Calculated properties

1. Ni4CuAl5 in P4/mmm, tetragonal, (101) slab, 8.5 Å film: BEEF-vdW calculated band gap 0.0 eV